Simulation summary

crystal, symmetry, system, functional, remark, substitutional energy [eV]
tetragonal V3B2, P4/mbm, "substitutional tellurium impurity at the boron site (Te_B), 1 in 12", DFT (r2SCAN), -, 5.77
copper, -, "substitutional germanium atom (Ge_Cu), 1 in 27", DFT (PBEsol), doubtful, -0.10
tetragonal Ti4MnIr, P4/mmm, "substitutional ruthenium impurity at the iridium site (Ru_Ir), 1 in 4", DFT (PBEsol), -, 0.48
pyrite-type palladium pernitride, -, "substitutional yttrium impurity at the palladium site (Y_Pd), 1 in 8", SG4, doubtful, -3.01
Sc2CuSe, P21/m, "S substituting for Se, 1 in 8", DFT (LDA), doubtful: it includes the strain energy of another functional's geometry, -0.90
orthorhombic Ga3AlP4, C2221, "substitutional lead impurity at the aluminum site (Pb_Al), 1 in 8", vdW-DF-C09, doubtful: it includes the strain energy of another functional's geometry, 2.84
rhombohedral Nb3Ru4In, R-3m, "substitutional vanadium impurity at the niobium site (8-fold site), 1 in 12", DFT (r2SCAN), -, -0.32
MgLa2GeO6, R-3, "Fe substituting for Mg, 1 in 4", hybrid DFT (HSE06), -, 2.74
4H(b)-tantalum diselenide, -, "substitutional iron impurity at the tantalum site (Fe_Ta) (site 2 of 2), 1 in 12", r2SCAN+rVV10, -, 2.21
CoGa5, I4/mcm, "Cd substituting for Ga (2-fold site), 1 in 20", PET-MAD-S 1.6 (machine-learned potential), -, 0.97
rock-salt manganese mononitride, -, "substitutional ruthenium impurity at the manganese site (Ru_Mn), 1 in 16", DFT (r2SCAN), not the ground state, 2.19
Y3Tl, R-3m, "Sn substituting for Tl, under +0.75% of biaxial strain in the (111) plane, 1 in 9", DFT (LDA), doubtful: it includes the strain energy of another functional's geometry, -0.81
orthorhombic TiPtSi, Pnma, "substitutional zirconium impurity at the titanium site (Zr_Ti), 1 in 8", DFT (LDA), doubtful: it includes the strain energy of another functional's geometry, -0.34
triclinic W2TiMoTe8, P1, "substitutional aluminum impurity at the molybdenum site (Al_Mo), 1 in 4", r2SCAN+rVV10, -, 0.83
tetragonal Ag3Al5, P4mm, "substitutional germanium impurity at the aluminum site (Ge_Al) (site 5 of 5), 1 in 20", DFT (r2SCAN), -, 0.73
hexagonal titanium monosulfide, P-6m2, "substitutional tellurium impurity at the sulfur site (Te_S), 1 in 27", DFT (r2SCAN), -, 3.05